r2SCAN run on La3Pd8Zn3 (space group C2/m) finished: density of states at the Fermi energy = 0.51 per eV per atom
r2SCAN run on Ti3Mn (space group P4/mmm) finished: density of states at the Fermi energy = 0.84 per eV per atom
r2SCAN run on YScMg6 (space group P4/mmm) finished: density of states at the Fermi energy = 0.82 per eV per atom
r2SCAN run on cubic CoFeMn2 (space group F-43m, No. 216) finished: density of states at the Fermi energy = 0.87 per eV per atom
r2SCAN run on orthorhombic AgY2 (space group Cmcm, No. 63) finished: density of states at the Fermi energy = 0.90 per eV per atom
r2SCAN run on orthorhombic MnZr3 (space group Immm, No. 71) finished: density of states at the Fermi energy = 0.97 per eV per atom
r2SCAN run on rhombohedral WB2 (space group R-3m, No. 166) finished: density of states at the Fermi energy = 0.30 per eV per atom
r²SCAN+rVV10 run on KNiPaTe3 (space group P21/m) finished: density of states at the Fermi energy = 0.33 per eV per atom